Calculations on asymmetric Σ75 boundary between bcc Mo grains with (3 -4 0) and (2 -11 10) boundary planes, misorientation 52.2°, with an interstitial N atom (site ranked 3 of 147 by stability with a machine-learned interatomic potential (1 = most stable), 0.67 solute atoms/nm²) with r²SCAN + Landauer transport (remark: this method missed its lab check on pure metals' clean boundaries) yield a ΔRA relative to the clean boundary of 0.014 fΩ m², a specific resistance of 0.958 fΩ m², an electron reflection coefficient R (mean), (3 -4 0) side incidence of 53.4 %, an electron reflection coefficient R (mean), (2 -11 10) side incidence of 52.7 % and a ballistic Landauer conductance per unit area of 0.5533 ×10¹⁵ S/m².
Calculations on the band of the S-H stretch of SH2 bonded to Zn (the 2nd highest in wavenumber of 6 such; 3 modes per cell) on zinc-blende ZnS(110), with one H2S for each top Zn, a third of them split into SH and H (1.2 nm² cell) with PBEsol (remark: not checked against measurements; rough, from few k-points) yield an IR intensity per cell summed over both in-plane directions of 2600 km/mol.
With r²SCAN, we obtain for a Ga atom (bonded to 4 O; 3.13 Å from the defect) at an O vacancy (charge +2; the missing O was bonded to 2 In and 2 Zn; nearest metals Zn at 2.3 Å, In at 2.6 Å, Zn at 2.8 Å, In at 2.8 Å and Ga at 3.1 Å) in amorphous In-Ga-Zn oxide (In:Ga:Zn = 5:1:3) (remark: such values missed their lab check; a learned potential made the glass; includes a lasting rearrangement of the glass) a ⁷¹Ga QCC (C_Q) of 10.3 MHz and an EFG asymmetry parameter η of 0.21.
Calculations on N on Te's site in free-standing monolayer 2H-WTe2 with r²SCAN+rVV10 (remark: not checked against measurements) yield a neutral-state formation energy with gaseous N2 and solid tellurium as the reference phases of 0.41 eV.
With HSE06 on r²SCAN geometries, we obtain for the recoil ejection of Cl from the surface of α-cristobalite SiO2(101) with 4.9 single silanols per nm², then modified (added HCl: 1.2 per nm²) (kick along the outward normal to the Cl atom, which has no covalent bonds to the surface and is outermost, 1.63 nm² cell at 0 K) (remark: not checked against measurements; it's an ion on the surface but leaves neutral, so this includes moving an electron) an energy required to fully detach neutral Cl without re-optimisation of any atomic positions of 5.66 eV.
With rev-vdW-DF2//r²SCAN+rVV10, we obtain for the reaction Zn* + 2 HCl(g) + PEt3(g) → Zn vacancy holding 2 H + ZnCl2(PEt3)(g) at a top Zn atom (originally bonded to 3 O) on bare wz-ZnO(10-10) (1.34 nm² surface cell) (remark: not checked against measurements) an overall reaction energy per atom removed of -2.33 eV.
With r²SCAN+rVV10//rev-vdW-DF2, we obtain for splitting of CHCCHCHCHC* into co-products CCHCHCHC* and CH* on the (111) face of iridium (remark: not checked against measurements) a reaction energy relative to isolated adsorbed species, without coadsorbate interactions of -0.56 eV.
With B3LYP-D4/C-PCM, we obtain for Si(NH2)2(OH)–N(SiH3)2 in an aqueous environment (reactant, before attack at the bond written as a dash) a Si-N bond distance (bond to the leaving group) of 1.739 Å.
Calculations on single Sr atom on freestanding monolayer h-BN with a tetravacancy (one B and its three nearest neighbours missing) with r²SCAN+rVV10 (remark: this method missed its lab check) yield an E_ads at the most favorable site, referenced to the isolated atom, positive for binding of 1.31 eV, an ETS − E_free atom for penetration through the sheet of 0.19 eV, an E_f at the lowest-energy site (μ_Sr = bulk Sr) of 0.66 eV, a ΔETS for passing through the sheet (ref. bulk Sr) of 2.17 eV, a ΔE_min (ref. adatom on pristine sheet) of -1.09 eV and a relative energy of the pass-through transition state (zero: adatom on pristine sheet) of 0.42 eV.
Calculations on an O vacancy near the interface of amorphous HfO2 on amorphous SiO2 (model 2) (1.2 Å into the amorphous SiO2 from interface 1, total charge 0, reaction: Si-Si + a free H atom → Si• + H-Si, or a bridge of H) with r²SCAN + harmonic transition-state theory (remark: one path at one site in one model; only H's modes are counted; no tunnelling; not checked against measurements) yield a forward kinetic isotope effect, kH/kD, at 125 °C of 1.3, a forward kinetic isotope effect, kH/kD, at 400 °C of 1.4, a kH/kD for the reverse reaction at 125 °C of 4.1 and a kH/kD for the reverse reaction at 400 °C of 2.2.
With optB88-vdW//rev-vdW-DF2, we obtain for the reaction Al(CH3)2Cl2* → Al(CH3)2Cl* + Cl* on Al-terminated γ-TiAl(110) (remark: this method puts whole depositions too far uphill) a reaction energy relative to isolated adsorbed species, without coadsorbate interactions of 0.11 eV.
With PBEsol + Boltzmann transport with a constant mean free path, we obtain for Rb2Au3Tl [Pmma] (r2SCAN structure, axes a < b < c) (remark: not checked against measurements) a transverse Lorentz-force magnetoresistance Δρ/ρ (mean over three axes, B × MFP = 100 T nm) of 3.3 %, a transverse Lorentz-force magnetoresistance Δρ/ρ (mean over three axes, B × MFP = 1000 T nm) of 140 %, an ordinary (orbital) longitudinal magnetoresistance averaged over three axes at a field–mean-free-path product of 100 T nm of 1.2 % and an ordinary (orbital) longitudinal magnetoresistance averaged over three axes at a field–mean-free-path product of 1000 T nm of 17 %.